GaAl₃P₂As₂ (space group P4̄m2) by AM05 -> computed maximum gap around the Fermi energy 1.463 eV, computed gap between the highest occupied and lowest unoccupied levels 1.463 eV
Cs₂GeSe₃ (space group C2/m), V_Se⁰ center (site 1 of 3), 36-atom cell by HSE06 -> computed maximum gap around the Fermi energy 2.237 eV, computed gap between the highest occupied and lowest unoccupied levels 2.237 eV
Zn₂CrAl₃O₈ (space group R3̄m), Al_Zn⁰ center, 28-atom cell, from the pure elements by PBEsol -> formation energy E_f -1.01 eV
CuC2N3 (space group Cmcm), Se substituting for N (next to 1 C), 1 in 24 by r²SCAN+D3(BJ) -> net magnetic moment of the simulation cell (spin only) 1 Bohr magnetons, highest spin magnetic moment among all atomic sites 0.238 Bohr magnetons